At the B3LYP-D4/C-PCM with 12 explicit outer waters level, aqueous [Mn(OH)(H2O)5]²⁺ (octahedral, quintet) (remark: a structure keeps a stray imaginary mode) shows a mean Mn–O(hydroxo) distance of 1.830 Å, an average Mn–OH₂ bond length of 2.101 Å, an average number of solute–outer water hydrogen bonds with the solute as donor of 10.3 and a mean H-bond count with outer waters (solute as acceptor) of 3.3.